amorphous Ga-Zn oxide (Ga:Zn = 1:5), Ga atom (bonded to 4 O; 3.25 Å from the defect) at an O vacancy (charge +2; the missing O was bonded to 1 Ga and 3 Zn; nearest metals Ga at 2.0 Å, Zn at 2.1 Å, Zn at 2.6 Å, Zn at 2.7 Å and Ga at 3.2 Å) by LAK on r2SCAN geometries (remark: such values missed their lab check; a learned potential made the glass) → quadrupole coupling C_Q of ⁷¹Ga 27.2 MHz
a-GaZnO (Ga:Zn = 2:1), Ga atom (neighbours O at 1.86, 1.97, 2.04 and 2.09 Å; H at 1.60 Å; nearest metal Zn at 2.91 Å; 1.6 Å from the defect) at an O vacancy holding two H (charge 0; as two H on metals; the missing O was bonded to 2 Ga and 2 Zn; nearest metals Zn at 1.7 Å, Ga at 2.0 Å, Ga at 2.2 Å, Zn at 2.4 Å and Zn at 3.5 Å) by r²SCAN (remark: such values missed their lab check; a learned potential made the glass) → quadrupole coupling C_Q of ⁷¹Ga -18.0 MHz, field-gradient asymmetry η 0.75
amorphous InGaZnO_x (In/Ga/Zn molar ratio 2/3/1), Ga atom (bonded to 4 O; 3.90 Å from the defect) at interstitial H (charge -1; as a hydroxyl; nearest metals In at 2.6 Å, Ga at 2.8 Å, In at 2.9 Å, Ga at 3.0 Å and In at 3.1 Å) by r²SCAN (remark: such values missed their lab check; a learned potential made the glass; metals trap two of the electrons, and in HSE06 such forms are almost never as stable as charge +1; includes a lasting rearrangement of the glass) → quadrupole coupling C_Q of ⁷¹Ga 14.2 MHz, field-gradient asymmetry η 0.31
a-GaZnO (Ga:Zn = 1:1), Ga atom (neighbours O at 1.78, 1.82 and 1.85 Å; H at 1.66 Å; nearest metal Zn at 2.75 Å; 1.66 Å from the defect) at an O vacancy holding one H (charge +1; as H on metal; the missing O was bonded to 2 Ga and 1 Zn; nearest metals Ga at 1.8 Å, Ga at 1.9 Å, Zn at 2.6 Å, Zn at 2.9 Å and Ga at 3.3 Å) by HSE06 on r2SCAN geometries (remark: such values missed their lab check; a learned potential made the glass; the sign means little, as η is near 1) → quadrupole coupling C_Q of ⁷¹Ga 16.6 MHz, field-gradient asymmetry η 0.92
amorphous InGaZnO_x (In/Ga/Zn molar ratio 1/2/1), Ga atom (bonded to 4 O; 3.17 Å from the defect) at interstitial H (charge -1; as H on metal; nearest metals Zn at 1.6 Å, Ga at 1.8 Å, Ga at 2.6 Å, Ga at 3.2 Å and In at 3.2 Å) by LAK on r2SCAN geometries (remark: such values missed their lab check; a learned potential made the glass; usually not the lowest form at this charge; includes a lasting rearrangement of the glass; the sign means little, as η is near 1) → quadrupole coupling C_Q of ⁷¹Ga 15.6 MHz
amorphous In-Ga oxide (In:Ga = 1:5), Ga atom (bonded to 4 O at 1.82 to 1.88 Å) (the lower in coupling of 2 such), defect-free, quenched sample 5 by LAK on r2SCAN geometries (remark: such values missed their lab check; a learned potential made the glass) → quadrupole coupling C_Q of ⁷¹Ga 14.5 MHz
a-InGaO (In:Ga = 2:1), Ga atom (bonded to 5 O at 1.85 to 2.26 Å), defect-free, quenched sample 5 by r2SCAN with semicore states (remark: such values missed their lab check; a learned potential made the glass) → quadrupole coupling C_Q of ⁷¹Ga 15.8 MHz
a-GaZnO (Ga:Zn = 5:1), Ga atom (bonded to 4 O; 3.24 Å from the defect) at interstitial H (charge -1; as H on metal; nearest metals Ga at 1.6 Å, Zn at 1.9 Å, Ga at 3.0 Å, Ga at 3.2 Å and Ga at 3.2 Å) by HSE06 on r2SCAN geometries (remark: such values missed their lab check; a learned potential made the glass; usually not the lowest form at this charge) → quadrupole coupling C_Q of ⁷¹Ga 12.3 MHz
a-InGaO (In:Ga = 1:2), Ga atom (bonded to 4 O; 3.91 Å from the defect) at an O vacancy (charge +2; the missing O was bonded to 1 In and 2 Ga; nearest metals In at 2.1 Å, Ga at 2.2 Å, Ga at 2.4 Å, Ga at 3.0 Å and Ga at 3.7 Å) by r²SCAN (remark: such values missed their lab check; a learned potential made the glass; includes a lasting rearrangement of the glass) → quadrupole coupling C_Q of ⁷¹Ga 19.2 MHz, field-gradient asymmetry η 0.85
amorphous In-Ga-Zn oxide (In:Ga:Zn = 1:4:1), Ga atom (bonded to 4 O; 3.32 Å from the defect) at an O vacancy (charge 0; the missing O was bonded to 2 Ga and 1 Zn; nearest metals Zn at 1.3 Å, Ga at 1.5 Å, Ga at 2.9 Å, Ga at 3.2 Å and Ga at 3.3 Å) by r²SCAN (remark: such values missed their lab check; a learned potential made the glass) → quadrupole coupling C_Q of ⁷¹Ga -22.1 MHz, field-gradient asymmetry η 0.82
amorphous InGaZnO4, Ga atom (bonded to 5 O; 3.53 Å from the defect) at an O vacancy with one H 4.1 Å away (charge -1; as H on metal; the missing O was bonded to 2 Ga and 1 Zn; the metals nearest to the vacant site are In at 2.0 Å, In at 2.1 Å, In at 2.4 Å, Ga at 2.8 Å and Ga at 3.5 Å) by r²SCAN (remark: such values missed their lab check; a learned potential made the glass; it may ionize in a larger cell; metals trap two of the electrons, and in HSE06 such forms are almost never as stable as charge +1) → quadrupole coupling C_Q of ⁷¹Ga 29.8 MHz, field-gradient asymmetry η 0.30
amorphous InGaZnO_x (In/Ga/Zn molar ratio 1/3/6), Ga atom (bonded to 5 O; 3.18 Å from the defect) at interstitial H (charge -1; as a hydroxyl; nearest metals Zn at 2.6 Å, Zn at 2.6 Å, Zn at 2.6 Å, Ga at 2.6 Å and Zn at 2.8 Å) by r²SCAN (remark: such values missed their lab check; a learned potential made the glass; it may ionize in a larger cell; metals trap two of the electrons, and in HSE06 such forms are almost never as stable as charge +1; includes a lasting rearrangement of the glass) → quadrupole coupling C_Q of ⁷¹Ga -25.9 MHz, field-gradient asymmetry η 0.40
amorphous InGaZnO_x (In/Ga/Zn molar ratio 3/2/1), Ga atom (bonded to 4 O; 3.83 Å from the defect) at interstitial H (charge -1; as a hydroxyl; nearest metals In at 2.5 Å, In at 2.6 Å, Ga at 2.6 Å, In at 2.6 Å and In at 2.8 Å) by LAK on r2SCAN geometries (remark: such values missed their lab check; a learned potential made the glass; it may ionize in a larger cell; metals trap two of the electrons, and in HSE06 such forms are almost never as stable as charge +1) → quadrupole coupling C_Q of ⁷¹Ga 22.7 MHz
amorphous InGaZnO_x (In/Ga/Zn molar ratio 1/3/2), Ga atom (bonded to 4 O at 1.82 to 1.92 Å), defect-free, quenched sample 8 by r2SCAN with semicore states (remark: such values missed their lab check; a learned potential made the glass) → quadrupole coupling C_Q of ⁷¹Ga 22.7 MHz
amorphous InGaZnO_x (In/Ga/Zn molar ratio 3/1/1), Ga atom (bonded to 5 O; 3.69 Å from the defect) at an O vacancy holding two H (charge 0; as two H on metals; the missing O was bonded to 4 In; nearest metals In at 2.1 Å, In at 2.2 Å, In at 2.4 Å, In at 2.6 Å and In at 3.8 Å) by r²SCAN (remark: such values missed their lab check; a learned potential made the glass; the structure isn't a minimum in HSE06) → quadrupole coupling C_Q of ⁷¹Ga 11.0 MHz, field-gradient asymmetry η 0.30
a-InGaO (In:Ga = 3:1), Ga atom (bonded to 5 O at 1.86 to 2.03 Å), defect-free, quenched sample 7 by LAK on r2SCAN geometries (remark: such values missed their lab check; a learned potential made the glass) → quadrupole coupling C_Q of ⁷¹Ga 24.2 MHz
a-InGaO (In:Ga = 1:1), Ga atom (bonded to 5 O; 3.34 Å from the defect) at an O vacancy with one H 2.1 Å away (charge -1; as H on metal; the missing O was bonded to 1 In and 2 Ga; the metals nearest to the vacant site are Ga at 1.4 Å, In at 1.7 Å, Ga at 2.5 Å, Ga at 3.4 Å and Ga at 3.4 Å) by r²SCAN (remark: such values missed their lab check; a learned potential made the glass; the structure isn't a minimum in HSE06; metals trap two of the electrons, and in HSE06 such forms are almost never as stable as charge +1) → quadrupole coupling C_Q of ⁷¹Ga -7.7 MHz, field-gradient asymmetry η 0.83